crystal, symmetry, theory, result
Fr2UTe3O12, R-3m, r2SCAN, average Bader volume per Fr atom 39.8 Å^3; average Bader volume per U atom 15.6 Å^3; average Bader volume per Te atom 9.1 Å^3; average Bader volume per O atom 14.7 Å^3
ScZnAl2, P4/mmm, r2SCAN, average Bader volume per Sc atom 11.4 Å^3; average Bader volume per Zn atom 19.2 Å^3; average Bader volume per Al atom 18.2 Å^3
Na2AuZn3, R-3m, r2SCAN, average Bader volume per Na atom 9.1 Å^3; average Bader volume per Au atom 29.7 Å^3; average Bader volume per Zn atom 20.6 Å^3
LaY2As3, P-3m1, r²SCAN+rVV10, average Bader volume per La atom 22.2 Å^3; average Bader volume per Y atom 15.8 Å^3; average Bader volume per As atom 34.2 Å^3
SrNiZr2N4, Cmcm, r2SCAN, average Bader volume per Sr atom 16.1 Å^3; average Bader volume per Ni atom 9.6 Å^3; average Bader volume per Zr atom 11.0 Å^3; average Bader volume per N atom 14.0 Å^3
Sr3CaFe4O12, Amm2, r²SCAN+U, average Bader volume per Sr atom 14.9 Å^3; average Bader volume per Ca atom 11.8 Å^3; average Bader volume per Fe atom 6.6 Å^3; average Bader volume per O atom 11.8 Å^3
CeAgI6, P-1, r²SCAN+rVV10, average Bader volume per Ag atom 19.7 Å^3; average Bader volume per Ce atom 20.0 Å^3; average Bader volume per I atom 47.3 Å^3
La12Ni6Au, Im-3, r2SCAN, average Bader volume per La atom 27.9 Å^3; average Bader volume per Ni atom 22.3 Å^3; average Bader volume per Au atom 41.5 Å^3
bismuth oxysulfide, I4/mmm, r2SCAN, average Bader volume per Bi atom 18.4 Å^3; average Bader volume per O atom 12.1 Å^3; average Bader volume per S atom 27.5 Å^3
Ca5Cu3, P4/mmm, r2SCAN, average Bader volume per Ca atom 18.7 Å^3; average Bader volume per Cu atom 40.4 Å^3
SrLa4Cr5O15, C2/m, r²SCAN+U, average Bader volume per Sr atom 15.5 Å^3; average Bader volume per La atom 17.3 Å^3; average Bader volume per Cr atom 6.9 Å^3; average Bader volume per O atom 11.3 Å^3
Cs2KScBi2, Ibam, r²SCAN+rVV10, average Bader volume per Cs atom 45.7 Å^3; average Bader volume per K atom 23.5 Å^3; average Bader volume per Sc atom 15.1 Å^3; average Bader volume per Bi atom 65.6 Å^3